DFT results

r2SCAN with HSE06 band edges gives a native O interstitial in LuBiO3 [Pnma] (in the growth that favours it most) (remark: further charges may be stable) a defect formation energy E^f for a mid-gap Fermi level of 0.05 eV.

r2SCAN with HSE06 band edges predicts that a vacant O site in Mg6SnO8 [Fm-3m] (site 24e at 0.24 0 0, in the growth that favours it most) (remark: further charges may be stable; The perfect crystal gains by a distortion that a defect or a carrier set off in another calculation, so it is probably unstable at 0 K, and these numbers are for the undistorted form) has a defect formation energy E^f for a mid-gap Fermi level of 2.39 eV.

r2SCAN with HSE06 band edges gives interstitial H in NaZnPO4 [P21/c] (in the growth that favours it most) a defect formation energy E^f for a mid-gap Fermi level of 1.24 eV.

r2SCAN with HSE06 band edges gives substitutional Ho on the Zn site in zinc diselenite (ZnSe2O5) [Pbcn] (in equilibrium with the phases into which the crystal would decompose) (remark: further charges may be stable) a defect formation energy E^f for a mid-gap Fermi level of 1.25 eV.

r2SCAN+rVV10 with HSE06 band edges gives substitutional Sr on the Rb site in ordered Cs0.4Rb0.6Br [C2/m] (site 2a at 0 0 0, in the growth that favours it most) a defect formation energy E^f for a mid-gap Fermi level of -2.01 eV.

r2SCAN with HSE06 band edges gives a native Li interstitial in Li2PdO2 [Immm] (in the growth that favours it most) (remark: further charges may be stable) a defect formation energy E^f for a mid-gap Fermi level of 1.71 eV.

r2SCAN+rVV10 with HSE06 band edges predicts that substitutional Sr on the Ag site in Ag2CdSnS4 [I-42m] (in the growth that favours it most) has a defect formation energy E^f for a mid-gap Fermi level of 1.09 eV.

r2SCAN with HSE06 band edges predicts that substitutional Er on the Pt site in rubidium tetracyanoplatinate (Rb2Pt(CN)4) [Imma] (in equilibrium with the phases into which the crystal would decompose) (remark: further charges may be stable) has a defect formation energy E^f for a mid-gap Fermi level of 3.96 eV.